First-principles data

a single Ru adatom on the W(110) surface whose outermost layer is one-quarter Ga was studied in r²SCAN+rVV10 (remark: the added element's arrangement is assumed), where its shortest distance to an W atom at the most stable adsorption site equals 2.40 angstrom, its height h at the preferred adsorption site, above the top atom of the clean surface equals 1.44 angstrom, its q_Bader at the most stable adsorption site equals -0.63 e and its absolute Hirshfeld spin moment of the adatom at its most stable site equals 0.00 Bohr magnetons.